Crystal; Space group; Case; Method; Remark; Result; expt.
CsVO3; Pbcm; on the r2SCAN structure; DFT-HSE06; it relaxed far from the starting structure; calculated energy band gap 4.7 eV; optical gap 3.4 eV (absorption edge, approximate)
β-iron monoboride; -; -; vdW-DF-cx; -; "C33 536 GPa; C44 209 GPa; C66 207 GPa"; -
α-iron tetraphosphide; -; on the r2SCAN structure; evGW0; -; calculated energy band gap 1.2 eV; band gap 0.32 eV (monoclinic, 300 K, thermal gap, twice the resistivity activation energy, resistivity vs temperature)
CoF2; P42/mnm; -; optB86b-vdW; -; "cell parameter a 4.675 Å; c-axis lattice parameter 3.198 Å"; a = 4.71, c = 3.169 Å (tetragonal)